First-principles data

Ag substituting for Si at the coincidence interface of Si-terminated CoSi2(111) with β-Si3N4(0001), most stable site, one solute atom per 0.49 nm², matched at 4:1 surface cells, rotated by 0°, Si3N4 strained by -1.2% and -1.2%
functional: r²SCAN
remark: an idealized interface, with no sites tried inside the Si3N4
shortest Ag-Si distance from the solute: 2.38 angstrom
shortest Ag-Co distance from the solute: 2.48 angstrom
net Bader charge of the Ag solute: -0.21 e
V$_{Vor}$(Ag solute): 15.1 Å3